Formula & Space group & Case & Method & Remark & Result \\
\hline
V_Si near the SiO2/4H-SiC(11-20) interface & - & site coordinated to 4 C in the 4H-SiC layer, at a distance of 3.8 Å from interface 1 & DFT-r2SCAN & one site in one model; one charge is only metastable; the same calculation in HSE06 missed its lab check & Et − Ev (-3/-4), 4H-SiC 3.03 eV \\
GaN(10-10), with one NH2 on each top Ga and one H on each top N & - & Cl atom (bonded to Mo; Cl-Mo 2.56 Å) of intact adsorbed MoO2Cl2, coverage 1.01 per nm² & r2SCAN on r2SCAN+rVV10 geometries & - & ground-state Bader charge of Cl -0.68 e; q_Bader(Cl) with the core hole (hole charge included) 0.03 e; increase in the adsorbate's Bader electron population with the core hole (an overestimate of the charge transfer) 0.15 \\
first transition state in the aqueous cleavage of the Si-O bond of SiH2(GeH3)-OH (a cluster model of SiGe) by OH⁻ & - & 3 further explicit waters, etchant at 1 mol/L, associative path; at this point: Si-O forms & ωB97M-V/SMD//B3LYP-D4 & - & Wiberg bond index of the Si–O bond to the leaving group 0.77; partial charge on the central Si from IAO population analysis 0.92 e; IAO partial charge of the leaving oxygen atom -0.93 e; forming-bond Si–O Wiberg index 0.10 \\
cleavage of the Si–O bond by H3PO4 in water for the Si(OSiH3)(OH)F-OSiH3 cluster model of SiO2 & - & explicit solvation by 3 further H2O, 1 mol dm⁻³ etchant, by an associative mechanism & ωB97M-V/C-PCM//B3LYP-D4 & this method missed its lab check; a structure keeps a stray imaginary mode & relative Gibbs energy of intermediate 1 (adduct, 25 °C, separated reactants = 0) 33.8 kJ/mol \\
Ta4N5 & I4/m, #87 & Re solute, rich limits from the elemental reference phases or the onset of spontaneous vacancy formation, neglecting secondary compound phases & PBEsol on r2SCAN geometries & not checked against measurements; this route is in doubt & activation energy for interstitial diffusion at equilibrium under Ta-rich conditions, referenced to the most stable site 5.13 eV; activation energy for interstitial diffusion at equilibrium under N-rich conditions, referenced to the most stable site 7.87 eV \\
isolated Zn adatom on fully H-terminated diamond(111), one H per top C atom & - & - & DFT-PBEsol & the same calculation in r2SCAN+rVV10 missed its lab check on metal adatoms & Eb of the adatom relative to the free atom (negative = bound) -0.062 eV \\
a shorted capacitor of polar (Pca21) Hf0.5Zr0.5O2 (001) between W(110) electrodes & - & 8 cation planes thick, ordered alloy, bcc W strained to fit the film, single domain, polarization counted from cubic fluorite, with Sn in place of all the outermost cations at its top interface, polarized away from the top interface, planes counted from the interface that the polarization points away from & r2SCAN+rVV10 & not checked against measurements; an interface reacted & average cation charge from Bader analysis in cation layer 1 1.80 e; average cation charge from Bader analysis in cation layer 2 2.67 e; average cation charge from Bader analysis in cation layer 3 2.67 e; average cation charge from Bader analysis in cation layer 4 2.67 e; average cation charge from Bader analysis in cation layer 5 2.67 e; average cation charge from Bader analysis in cation layer 6 2.67 e \\
gaseous SiH2FN(CH3)2 & - & - & ωB97X-D3(BJ) & - & permanent dipole moment 2.10 D \\
B1-phase GaN with Zn occupying 25% and Ge occupying 25% of cation sites & - & fully relaxed, single Ga24Zn12Ge12N48 SQS & r2SCAN+rVV10 & - & effective coordination number of N 5.7; average length of bonds to N 2.096 angstrom \\
polar o-ZrO2 co-doped with cation-site Y (3.12%) and anion-site H (1.56%) & - & zero stress, one Zr31YO63H SQS supercell, coherent switching, oxygen moving across the cation planes, Pbcm pathway & r2SCAN+rVV10 & - & mean distance moved by the anions relative to the cations 0.707 angstrom; effective anion charge averaged over the switching path -1.98 e \\
La atom dissolved interstitially in amorphous Y2Si2O7 & - & midgap Fermi level & DFT-r2SCAN & not checked against measurements; a learned potential made the glass & minimum-energy charge state q 3 e \\
SiH3/RhSi(011) (MnP-type, b < a < c setting, Si-terminated) with 15.2 Si/nm² preadsorbed & - & periodic surface cell of 1.58 square nanometres & RPBE//rev-vdW-DF2 & the same calculation in rev-vdW-DF2 missed its lab check on clean surfaces; an adsorbed state may be short-lived & change in adsorption energy relative to the clean surface (positive = weaker binding) 0.11 eV \\
a-SiO2 (low density) containing one interstitial Rh atom & - & midgap Fermi level & PBEsol on r2SCAN geometries & not checked against measurements; the glass is a bond-switching model & minimum-energy charge state q 0.00 e \\
O-substituted monolayer MoS2 (2.9 O per nm² on S sites) & - & recoil ejection of Mo from the surface, kick along the outward normal to Mo, 4 Mo-S and 2 Mo-O bonds to the surface, 1.66 Å below the highest atom, 1.40 nm² cell at 0 K, one trajectory at 19.8 eV recoil & r2SCAN molecular dynamics & - & potential energy change at 81.66 fs 14.11 eV; potential energy change at 105.66 fs 14.23 eV; potential energy change at 133.37 fs 15.20 eV; potential energy change at 165.19 fs 16.22 eV; potential energy change at 204.19 fs 15.63 eV \\
indium arsenide & F-43m, #216 & fully relaxed (110)[001] shear deformation & RPBE & - & shear component of the Cauchy stress at an imposed shear strain of 21% 6.14 GPa; shear component of the Cauchy stress at an imposed shear strain of 24.5% 6.88 GPa; shear component of the Cauchy stress at an imposed shear strain of 28% 7.35 GPa; shear component of the Cauchy stress at an imposed shear strain of 29.8% 7.14 GPa \\
clean Ge(001)-(2×1) apart from the reaction site & - & reaction SiCl3* → SiCl2* + Cl* (decomposition of an adsorbed fragment; the group's Cl moves to a surface Ge atom that is two bonds from its site, and its Si atom bonds to a surface Ge atom that is two bonds from its site) at the two atoms of one dimer (Ge-SiCl3 and Ge-Cl), 2.56 nm² simulation cell & HSE06-D3(BJ)//r2SCAN+rVV10 & not checked against measurements & ΔEr to the product at the lowest-energy site found 0.06 eV \\